{"compound": "Ag3W5", "space_group": "Immm", "method": "PET-OMat-S (machine-learned potential)", "formation energy [eV per atom]": 0.62}
{"compound": "InNiNb4C2", "space_group": "P-6m2", "system": "Pt_Ni, on 1 of 4 sublattice sites", "method": "DFT-PBEsol", "substitution energy [eV]": -1.01}
{"compound": "In2Se", "space_group": "C2/m", "method": "DFT-HSE06", "density of states within about 0.2 eV of the Fermi level [states/eV per atom]": 0.130}
{"compound": "GaTi3C(110) surface", "space_group": "C2/m", "system": "film thickness 11.8 Å", "method": "OFR2", "theoretical band gap [eV]": 0.00}